Calculated properties

With BEEF-vdW, we obtain for CuIn5 (P4/mmm, no. 123) a formation enthalpy of 0.04 eV atom⁻¹.
With r²SCAN, we obtain for CoPd4Zn (P4/mmm, no. 123) (remark: doubtful: the cell isn't fully relaxed) a magnetic moment per atom of 0.48 Bohr magnetons per atom.